First-principles data

| compound | symmetry | functional | result |
|---|---|---|---|
| NiFeSiO4 | Pnma, no. 62 | r2SCAN+U | shear modulus 56 GPa; Young's modulus 150 GPa |
| AlIr2O6 | P42/mnm | r2SCAN meta-GGA | volume 10.0 Å³ per atom |